{"compound": "Si2ON2", "space_group": "Cmc21", "system": "Mo on Si's site, in the growth that favours it most", "method": "r2SCAN with HSE06 band edges", "remark": "further charges may be stable", "ΔE_f(q = +2) with the Fermi energy at the VBM [eV]": -0.53, "ΔE_f(q = +1) with the Fermi energy at the VBM [eV]": 0.62, "ΔE_f(q = 0) with the Fermi energy at the VBM [eV]": 3.15, "ΔE_f(q = -1) with the Fermi energy at the VBM [eV]": 8.35, "ΔE_f(q = -2) with the Fermi energy at the VBM [eV]": 13.50, "ΔE_f(q = -3) with the Fermi energy at the VBM [eV]": 19.29}